DFT results

the (103) Ag2CdSnS4 surface (I-42m) (Ag termination above S, from the bulk band edges) was studied in r2SCAN+rVV10, where its IP equals 5.74 eV.

the (20-1) Sr2RhF8 surface (C2/m) (F termination above F and Sr, from the bulk band edges) was studied in DFT-HSE06, where its IP equals 9.64 eV.

Experimentally, PbTiO3 (P4mm) has an ionisation energy of 6.9 eV (valence band maximum relative to vacuum). The (100) facet of PbTiO3 (PTO) (P2_1/m) (Pb termination above O, from the bulk band edges) was studied in DFT-HSE06, where its IP equals 5.66 eV.

Within DFT-HSE06, the (110) Sr6Pt(CN2)2N3 surface (P2_12_12) (Sr termination above N, Sr, N and N, from the bulk band edges) is found to have an IP of 2.51 eV.

the (11-23) CaMg3(CO3)4 surface (R32) (O (out of 3 O) termination above a half layer of Mg, C, 2 O, a half layer of O, O, a half layer of C, Mg, 3 O, a half layer of O and C, from the bulk band edges) was studied in DFT-HSE06, where its IP equals 7.98 eV.

The (100) surface of Pr(HF)(BF4)2F (P21/m) (ending in F (out of F3B) over F, B (out of FB), 2 F, F (out of FB), F2B (out of F3B) and Pr, from the bulk band edges) was studied in DFT-r2SCAN (remark: 4f levels left out), where its IP equals 11.38 eV.

the (001) CaMgSnO4 surface (Imma) (Sn2O4 termination above Ca, from the bulk band edges) was studied in DFT-HSE06, where its IP equals 7.27 eV.

The (001) surface of BiTa3O9 (P21/m) (ending in 2 O over Bi, from the bulk band edges) was studied in DFT-r2SCAN, where its IP equals 6.93 eV.

the (100) Heusler Ru2TiSn surface (Fm-3m) (a half layer of Ru termination above TiSn, from the bulk band edges) was studied in DFT-HSE06, where its IP equals 3.05 eV.

The (101) facet of ZrGeO4 (zirconium germanate) (I4_1/a) (O termination above Ge, O and O, from the bulk band edges) was studied in DFT-r2SCAN, where its IP equals 8.21 eV.

Within DFT-r2SCAN, the (010) marcasite iron ditelluride surface (Pnnm) (Te termination above Fe, from the bulk band edges) is found to have an IP of 4.73 eV.

The (101) facet of CuFeS2 (copper iron sulfide) (I-42d) (a half layer of S termination above Fe, S and Cu, from the bulk band edges) was studied in DFT-r2SCAN, where its IP equals 6.33 eV.

The (010) facet of K2B12F12 (potassium dodecafluoro-closo-dodecaborate) (C2/c) (2 F termination above a half layer of K and 2 F, from the bulk band edges) was studied in DFT-HSE06, where its IP equals 6.91 eV.

the (111) Ca2GaNbO6 surface (C2/m) (a half layer of O termination above a half layer of O and O, from the bulk band edges) was studied in DFT-r2SCAN, where its IP equals 7.18 eV.

Within r2SCAN+rVV10, the (010) surface of AuAlTe2 (Ibam) (ending in Te over AuAl, from the bulk band edges) is found to have an IP of 5.12 eV.

the (110) γ-lithium orthothiophosphate surface (Li termination above S, Li and S, from the bulk band edges) was studied in DFT-HSE06, where its IP equals 6.50 eV.

The (10-17) surface of MgMnGa2O6 (R3) (ending in O over Mg (out of MgGa), O and Mn, from the bulk band edges) was studied in DFT-HSE06, where its IP equals 8.11 eV.

Within DFT-r2SCAN, the (10-2) surface of CuAlO(AsO4) (P21/c) (ending in O over O, from the bulk band edges) is found to have an IP of 7.27 eV.

Within r2SCAN+U, the (100) facet of FeTi2O5 (iron dititanate) (Cmcm) (FeTi2O5 termination above FeTi2O5, from the bulk band edges) is found to have an IP of 5.29 eV.

Within DFT-HSE06, the (210) facet of ZrOS (zirconium oxysulfide) (P2_13) (O termination above O and S, from the bulk band edges) is found to have an IP of 7.13 eV.

The (10-12) surface of BaAg2S2 (P-3m1) (ending in S over Ag, from the bulk band edges) was studied in DFT-r2SCAN, where its IP equals 4.67 eV.

The (105) surface of Nd4Ni3O8 (I4/mmm) (ending in half a plane of Nd2O over Ni, from the bulk band edges) was studied in r2SCAN+U (remark: 4f levels left out), where its IP equals 3.79 eV.

Within DFT-r2SCAN, the (001) surface of SrLu2O4 (Pnma) (ending in O over O and Sr, from the bulk band edges) is found to have an IP of 5.34 eV.

the (11-2) RbGaCr2O8 surface (C2/m) (O termination above O and 2 O, from the bulk band edges) was studied in DFT-HSE06, where its IP equals 8.80 eV.